Simulation summary

Crystal  Symmetry  Case  Method  Remark  Result
IrO2  No. 136  N at a vacancy trap on the Ir sublattice, N adjacent to 1 O, with O of the host shifted off the regular lattice sites  r2SCAN  not checked against measurements  interstitial N–vacancy binding energy without zero-point correction (positive = attractive) 2.78 eV; interstitial N–vacancy binding energy including zero-point energy (positive = attractive) 2.76 eV
NiSi2  Fm-3m  N trapped at a vacancy of Si, N next to 3 Si and 1 Ni  RPBE on rescaled r2SCAN geometries  not checked against measurements  interstitial N–vacancy binding energy without zero-point correction (positive = attractive) 0.25 eV; vacancy trap binding energy for the nitrogen interstitial (attraction positive, r2SCAN ZPVE included) 0.25 eV